Within r²SCAN+U+rVV10, Cu$_{2}$MoO$_{4}$(SeO$_{3}$) [P2$_{1}$/c, monoclinic] is found to have a shear modulus μ of 27 GPa and a Young's modulus E of 71 GPa. Within DFT-r2SCAN, tetragonal perovskite TiSnO$_{3}$ [P4mm, tetragonal] is found to have a density of 5.37 g/cm³, a formation energy with respect to competing phases of 94 meV/atom and a cohesive energy E$_{c}$ of 5.76 eV/atom. A neutral palladium vacancy defect (Vac$_{\mathrm{Pd}}$) in ScPd$_{2}$Si [Pnma, orthorhombic] (Pd-rich growth conditions) was studied in DFT-r2SCAN, where its defect formation enthalpy ΔH$_{f}$ equals 2.2 eV. Pb$_{2}$SbI [R$\bar{3}$m, rhombohedral] was studied in r²SCANh, where its magnetic moment per atom equals 0.0 μB/atom. The (221) surface of Gd$_{3}$MgO [Pm$\bar{3}$m, cubic] was studied in DFT-r2SCAN, where its surface energy equals 1.0 J/m2. Within r²SCAN+rVV10, CuN3 [I41/amd] is found to have a density of 3.85 g/cm³, a formation energy with respect to competing phases of 598 meV/atom and a cohesive energy E$_{c}$ of 4.07 eV/atom. As measured, CuN3 (I41/a) has a density of 3.26 g/cm³ (293 K). TlSc$_{4}$Se$_{3}$ [P6$_{3}$/mmc, hexagonal] was studied in r²SCAN+rVV10, where its density equals 6.06 g/cm³, its formation energy with respect to competing phases equals 26 meV/atom, its cohesive energy E$_{c}$ equals 4.88 eV/atom and its N(E$_{F}$) equals 0.60 per eV per atom. The (100) surface of Rh$_{3}$SnB [I4/mcm, tetragonal] was studied in DFT-r2SCAN, where its surface energy equals 1.7 J/m2. Within DFT-HSE06, titanyl sulfate (TiO(SO$_{4}$)) [Pnma, orthorhombic] is found to have a theoretical electronic band gap of 3.7 eV. Zr$_{2}$PSe$_{2}$ [R$\bar{3}$m, rhombohedral] was studied in vdW-DF-cx, where its magnetic moment per atom equals 0.0 μB/atom. Within r²SCAN+rVV10, the (11$\bar{1}$) surface of Na$_{2}$SnSe$_{3}$ [Cc, monoclinic] is found to have a surface energy of 0.4 J/m2. Within DFT-r2SCAN, the (10$\bar{1}$) surface of Ag$_{16}$Ga$_{8}$B$_{8}$Se$_{31}$S [P1, triclinic] is found to have a surface energy of 0.3 J/m2.